{"compound": "monoclinic C₃H₅AuClN", "space_group": "P2₁/m", "system": "at 1 GPa", "method": "r2SCAN+D3(BJ)", "volume [Å³/atom]": 11.2}
{"compound": "trigonal V₂MoO₆", "space_group": "P3̄1m", "system": "+2.4% biaxial strain in the (0001) plane", "method": "DFT (PBEsol)", "volume [Å³/atom]": 10.2}